DFT results

We ran r2SCAN meta-GGA on MnZrO3 (#161) and found that its ΔH_f is -2.96 eV/atom.